First-principles data

Task: estimate the DFT-r2SCAN result for a Ga atom (bonded to 4 O; 3.65 Å from the defect) at interstitial H (charge -1; as H on metal; nearest metals In at 1.8 Å, Ga at 2.7 Å, Zn at 2.8 Å, Ga at 3.1 Å and In at 3.3 Å) in low-density non-crystalline InGaZnO4 (mass density 4.75 g/cm³) (remark: not checked against measurements; a learned potential made the glass; usually not the lowest form at this charge; without the cell's charged background, about 0.2 eV higher per unit of positive charge; with the core hole its sign may differ).
Answer: initial-state Ga 1s binding-energy shift (relative to its element's mean in the defect-free film) 0.14 eV and initial-state Ga 1s binding-energy shift (relative to the same atom without the defect) 0.04 eV